Computed values

cubic GaAs, F$_\text{As}$, charge +1, spin 1/2, about Cs symmetry, nucleus: As with 4 Ga at 2.45 Å, 6.19 Å from the atom with the most spin, mean of 2 alike; r2SCAN on HSE06 geometries (remark: this charge is never the stable one; the isotropic part lacks core polarization; in a test radical the isotropic part was over 25% off the all-electron value); A$_{iso}$(⁷⁵As): 43.6 MHz; ⁷⁵As anisotropic HFCC (A∥ − A$_{iso}$)/2: 6.21 MHz